Calculated properties

Compound	System	Method	Remark	Segregation energy at the most stable site, relative to an interstitial site in bulk NiSi (negative = favourable) [eV]
interstitial H at the (110) twin boundary in MnP-type NiSi	one solute atom per 0.68 nm²	r²SCAN	not checked against measurements	-0.06